| compound | system | functional | remark | result |
|---|---|---|---|---|
| fluorinated monoclinic HfO2(001), with 7.6 bridging F per nm² | Cl atom (bonded to Ti, and to Hf of the surface; one of 2 alike) of intact adsorbed TiCl4, coverage 0.95 per nm² | r2SCAN ΔSCF on r2SCAN+rVV10 geometries | its lab check passed, but had no case like this; one of several forms of this termination; the surface is metastable, as it has a lower form | Cl 2p3/2 BE (vs. E<sub>vac</sub> of the adsorbate-free surface, one-point calibration to experiment) 204.58 eV |
| low quartz (silica) | S<sub>O</sub>-Zr<sub>Si</sub> pair, charge -1, spin 1/2, about C1 symmetry, nucleus: Si with 3 O at 1.63 Å and 1 S at 2.02 Å, 3.37 Å from the atom with the most spin | DD-PBE0 on HSE06 geometries | the isotropic part lacks core polarization | ²⁹Si a<sub>iso</sub> -0.64 MHz; silicon-29 dipolar hyperfine coupling constant (A∥ − A<sub>iso</sub>)/2 -2.19 MHz |